DFT results

When interstitial N next to a vacancy of Al in Al3Y (space group P63/mmc) (in a hole beside the vacant site) is calculated with RPBE + defect scattering theory (remark: not checked against measurements), the residual resistivity in the dilute limit (averaged over directions) is 61.8 μΩ cm per at.%.
When a vacant aluminum site next to the carbon interstitial in cubic Al3Zr (zirconium trialuminide) (space group Pm-3m) is calculated with LAK + defect scattering theory (remark: not checked against measurements), the residual resistivity in the dilute limit is 13.4 μΩ cm per at.%.
We ran r2SCAN + defect scattering theory on a vacant aluminum site next to the carbon interstitial in hexagonal Zr4Al3 (space group P6/mmm) (in a hole beside the vacant site) (remark: not checked against measurements) and found that its residual resistivity in the dilute limit (averaged over directions) is 54.6 μΩ cm per at.%, its residual resistivity in the dilute limit (along a) is 71.4 μΩ cm per at.% and its residual resistivity in the dilute limit (along c) is 20.8 μΩ cm per at.%.
We ran r2SCAN + defect scattering theory on interstitial C next to a vacancy of Y in YSi (space group Cmcm) (in a hole beside the vacant site) (remark: not checked against measurements; probably only metastable against splitting into two defects) and found that its residual resistivity in the dilute limit (averaged over directions) is 96.5 μΩ cm per at.%, its residual resistivity in the dilute limit (along a) is 175 μΩ cm per at.%, its residual resistivity in the dilute limit (along b) is 93.2 μΩ cm per at.% and its residual resistivity in the dilute limit (along c) is 21.9 μΩ cm per at.%.
When a vacant aluminum site next to the nitrogen interstitial in trigonal Cu2Al3 (space group P-3m1) (vacancy on the 2d Al site, in a hole beside the vacant site) is calculated with LAK + defect scattering theory (remark: not checked against measurements; only metastable, as the same atoms are lower as a pair), the residual resistivity in the dilute limit (averaged over directions) is 37.9 μΩ cm per at.%.
When F at a vacancy of Ni near Ni on Al's site in Ni2Al3 (space group P-3m1) (replacing one 1a Al atom) is calculated with PBEsol + defect scattering theory (remark: not checked against measurements), the residual resistivity in the dilute limit (averaged over directions) is 35.9 μΩ cm per at.%.
We ran PBEsol + defect scattering theory on a vacant calcium site next to the oxygen interstitial in cubic Al2Ca (space group Fd-3m) (remark: not checked against measurements) and found that its residual resistivity in the dilute limit is 15.9 μΩ cm per at.%.
We ran r2SCAN + defect scattering theory on the oxygen interstitial in trigonal Pt2Al3 (space group P-3m1) (having pushed one Pt off its site) (remark: not checked against measurements; less reliable, as a host atom has left its site; spin-orbit coupling would change it) and found that its residual resistivity in the dilute limit (averaged over directions) is 35.4 μΩ cm per at.%, its residual resistivity in the dilute limit (along a) is 27.7 μΩ cm per at.% and its residual resistivity in the dilute limit (along c) is 51.0 μΩ cm per at.%.
When an added B atom in CoSi2 (space group Fm-3m) (having taken the site of one Co, which it pushed off) is calculated with LAK + defect scattering theory (remark: not checked against measurements; less reliable, as a host atom has left its site; probably only metastable against splitting into two defects), the residual resistivity in the dilute limit is 17.2 μΩ cm per at.%.
We ran RPBE + defect scattering theory on a vacant hafnium site next to the oxygen interstitial in orthorhombic HfSi (hafnium monosilicide) (space group Pnma) (remark: not checked against measurements; only the initial slope, as a whole at.% may add far less; spin-orbit coupling would change it) and found that its residual resistivity in the dilute limit (averaged over directions) is 115 μΩ cm per at.%.
We ran RPBE + defect scattering theory on a single additional Al atom in monoclinic CuAl (space group C2/m) (having taken the site of one Cu, which it pushed off, cell with β = 125°) (remark: not checked against measurements; less reliable, as a host atom has left its site) and found that its residual resistivity in the dilute limit (averaged over directions) is 6.57 μΩ cm per at.%.
When interstitial C next to a vacancy of Nb in Nb (space group Im-3m) is calculated with r2SCAN + defect scattering theory, the residual resistivity in the dilute limit is 8.17 μΩ cm per at.%.
When a vacant scandium site next to the carbon interstitial in cubic Al2Sc (space group Fd-3m) is calculated with LAK + defect scattering theory (remark: not checked against measurements; a host atom left its site as it relaxed; only metastable, as the same atoms are lower as a pair), the residual resistivity in the dilute limit is 55.2 μΩ cm per at.%.
When interstitial N next to a vacancy of Mo in Al5Mo (space group R-3c) is calculated with PBEsol + defect scattering theory (remark: not checked against measurements; probably only metastable against splitting into two defects), the residual resistivity in the dilute limit (averaged over directions) is 84.4 μΩ cm per at.%.
We ran PBEsol + defect scattering theory on a vacant hafnium site next to the nitrogen interstitial in tetragonal Hf2Si (dihafnium silicide) (space group I4/mcm) (remark: not checked against measurements) and found that its residual resistivity in the dilute limit (averaged over directions) is 72.5 μΩ cm per at.%.
We ran r2SCAN + defect scattering theory on Cl on Al's site near Al on Ti's site in tetragonal Al3Ti (titanium trialuminide) (space group I4/mmm) (D022 structure) (remark: not checked against measurements) and found that its residual resistivity in the dilute limit (averaged over directions) is 40.6 μΩ cm per at.%, its residual resistivity in the dilute limit (along a) is 35.3 μΩ cm per at.% and its residual resistivity in the dilute limit (along c) is 51.2 μΩ cm per at.%.
We ran PBEsol + defect scattering theory on an added Cl atom in RhSi (space group Pnma) (having taken the site of one Si, which it pushed off) (remark: not checked against measurements; only the initial slope, as a whole at.% may add far less; less reliable, as a host atom has left its site; may depend on the cell's size) and found that its residual resistivity in the dilute limit (averaged over directions) is 241 μΩ cm per at.%.
When a vacant lutetium site next to the oxygen interstitial in orthorhombic LuSi (lutetium monosilicide) (space group Cmcm) is calculated with RPBE + defect scattering theory (remark: not checked against measurements; probably only metastable against splitting into two defects), the residual resistivity in the dilute limit (averaged over directions) is 65.5 μΩ cm per at.%.
We ran PBEsol + defect scattering theory on interstitial N in Pd2Al3 (space group P-3m1) (having pushed one Pd off its site) (remark: not checked against measurements; less reliable, as a host atom has left its site) and found that its residual resistivity in the dilute limit (averaged over directions) is 32.8 μΩ cm per at.%.
We ran PBEsol + defect scattering theory on a vacant zirconium site next to the nitrogen interstitial in orthorhombic ZrSi (zirconium monosilicide) (space group Cmcm) (remark: not checked against measurements) and found that its residual resistivity in the dilute limit (averaged over directions) is 71.3 μΩ cm per at.%.
When a vacant silicon site next to the nitrogen interstitial in cubic OsSi (osmium monosilicide) (space group Pm-3m) is calculated with RPBE + defect scattering theory (remark: not checked against measurements; spin-orbit coupling would change it), the residual resistivity in the dilute limit is 15.5 μΩ cm per at.%.
We ran LAK + defect scattering theory on a vacant nickel site next to the titanium interstitial in cubic NiSi2 (nickel disilicide) (space group Fm-3m) (in a hole beside the vacant site) (remark: not checked against measurements; the real crystal may never be dilute in its defects) and found that its residual resistivity in the dilute limit is 23.3 μΩ cm per at.%.